{"formula": "RuTe2", "sg": "Pa-3", "xc": "r2SCAN", "F_vib including zero-point energy at 50 K [meV per atom]": 30, "F_vib including zero-point energy at 100 K [meV per atom]": 27, "F_vib including zero-point energy at 200 K [meV per atom]": 9, "F_vib including zero-point energy at 298 K [meV per atom]": -19, "F_vib including zero-point energy at 600 K [meV per atom]": -151, "F_vib including zero-point energy at 1000 K [meV per atom]": -385}
{"formula": "Sc2Zr5O13", "sg": "R3", "xc": "r2SCAN", "remark": "signs depend on the cell's orientation", "r13^el [pm/V]": 0.02, "r33^el [pm/V]": -0.03, "r51^el [pm/V]": 0.02, "r22^el [pm/V]": -0.04, "r11^el [pm/V]": -0.04, "r41^el [pm/V]": 0.00}